Calculations on LiFeTiO4 (space group Imma) with DFT (r2SCAN) yield a net magnetization of 0.00 μ_B/atom. As measured, LiFeTiO4 (spinel, Fd-3m) has a saturation moment per atom of 0.011 μB (not the sample quenched from 1000 C). With DFT-PBE, we obtain for HgCrF6 (space group R-3) a net magnetization of 0.00 μ_B/atom. Calculations on Ba2NiC2Te (space group P2/c) with r2SCAN+rVV10 yield a net magnetization of 0.00 μ_B/atom. With r2SCAN+rVV10, we obtain for NaLiMn2N2 (space group P4mm) a net magnetization of 0.00 μ_B/atom. Calculations on NaMo2O4 (space group Pm) with DFT-PBEsol yield a net magnetization of 0.00 μ_B/atom. With HSEsol, we obtain for Cs2AgIBr2 (space group Pnma) a net magnetization of 0.00 μ_B/atom. With DFT (r2SCAN), we obtain for HfOs2 (space group P63/mmc) a net magnetization of 0.00 μ_B/atom. Calculations on DyPdTl (space group P-62m) with DFT-PBE (remark: 4f moments left out) yield a net magnetization of 0.00 μ_B/atom. Calculations on NbRh3B (space group Pm-3m) with DFT (r2SCAN) yield a net magnetization of 0.19 μ_B/atom. With DFT-PBE, we obtain for RbGd2CuO5 (space group P4/mbm) a net magnetization of 0.00 μ_B/atom. Calculations on Bi2Sb2Te3 (space group R-3m) with DFT-PBE yield a net magnetization of 0.00 μ_B/atom. With r2SCAN+U, we obtain for Na3MnGaO3F2 (space group P3m1) a net magnetization of 0.00 μ_B/atom. Calculations on LiAl3 (space group P63/mmc) with DFT (r2SCAN) yield a net magnetization of 0.00 μ_B/atom. With DFT-PBE, we obtain for Co2MnO5 (space group C2/c) a net magnetization of 0.00 μ_B/atom. Calculations on KMnCrTe2 (space group I-4m2) with DFT (r2SCAN) yield a net magnetization of 0.00 μ_B/atom. With r2SCAN+U, we obtain for SrLaCoFeO6 (space group R3) a net magnetization of 0.60 μ_B/atom.